First-principles data

compound  functional  remark  Mo–N distance in the transition state, breaking bond [Å]  rigid-slab imaginary frequency at the first-order saddle point, given as a positive number [cm^-1]  net atomic Bader charges summed over the adsorbate in the transition state [e]  ZPE correction to the forward barrier [eV]
the reaction Mo((CH3)3CN)2(N(CH3)2)2(NH3)* → Mo((CH3)3CN)2(N(CH3)2)(NH3)* + N(CH3)2* on Mo/N-terminated β-Mo2N(001)  rev-vdW-DF2  the program warned about an electronic state  3.66  119  -1.42  -0.07